When the (11-20) surface of Al2Ga2PdGe (space group No. 160) (slab thickness = 8.6 Å) is calculated with PBEsol, the work function is 4.5 eV.
We ran PBE on Hg2CdZnS3Se (space group No. 25) and found that its density is 6.085 g/cm³, its mean distance to the nearest neighbour is 2.495 Å, its lattice constant a is 4.159 Å, its lattice constant b is 8.377 Å, its lattice constant c is 5.907 Å and its mean distance from Cd to its 4 nearest neighbours is 2.617 Å.
When Zn2Cd4TeS5 (space group No. 5) is calculated with LDA, the energy of mixing from Cd2ZnTe3 and Cd2ZnS3 in the C2 structure is 20.43 meV/atom.
We ran LDA on the (111) surface of fluorite-type CoSi2 (space group Fm-3m) (12.3 Å film) and found that its work function is 5.2 eV. When CoSi2 (Fm-3m) is measured, the work function is 4.4 eV (approximate mid-value of reported values).
We ran PBEsol on NbTaO5 (space group No. 10) and found that its lattice constant a is 3.837 Å, its lattice constant b is 7.716 Å and its lattice constant c is 6.767 Å.
We ran PET-OMat-S (machine-learned potential) on the (11-20) surface of IrRuSi4 (space group No. 166) (slab thickness = 8.0 Å) and found that its surface energy is 1.3 J/m².
We ran r2SCAN+rVV10 on a 2D form of Sn3S2Se4 (space group No. 8) (2 monolayers) (remark: doubtful) and found that its ionization potential is 6.2 eV.
We ran r2SCAN on magnesite (MgCO3) (space group R-3c) and found that its calculated widest gap near the Fermi level is 5.730 eV and its calculated gap between filled and empty levels is 5.730 eV.
When the (11-20) surface of Al6NiRu (space group No. 187) (slab thickness = 6.3 Å) is calculated with PBE, the density of states within about 0.2 eV of the Fermi level is 0.317 states/eV per atom.
We ran LDA on Al2GaInO6 (space group No. 146) (remark: doubtful) and found that its hole mass (harmonic mean over directions) is 2.262 m_e.
When a thin film exposing the (110) face of AlGaCu (approximately 8 Å thick) is calculated with PBEsol, the density of states within about 0.2 eV of the Fermi level is 0.484 states/eV per atom.
We ran LDA on IrTiO4 (space group No. 65) and found that its lattice constant a is 6.352 Å, its lattice constant b is 6.383 Å and its lattice constant c is 3.037 Å.